| crystal | space group | case | method | result |
|---|---|---|---|---|
| NaLiV2S4 | P-3m1 | on the lattice of NaLiTa2S4 | DFT (PBEsol) | arithmetic mean of the Voigt and Reuss shear moduli 45.19 GPa; VRH-averaged elastic modulus E 107.7 GPa; elastic stiffness constant C11 139.8 GPa; elastic stiffness constant C12 32.54 GPa; elastic stiffness constant C13 17.50 GPa |
| orthorhombic SrNiPdInSi | Pma2 | - | MACE-MPA-0 (machine-learned potential) | arithmetic mean of the Voigt and Reuss shear moduli 31.05 GPa; VRH-averaged elastic modulus E 81.75 GPa; ν_VRH 0.317; polycrystalline longitudinal elastic wave velocity v_l 4.182 km s⁻¹; aggregate shear-wave velocity V_S 2.167 km s⁻¹; Debye temperature from elastic wave velocities 266.6 K |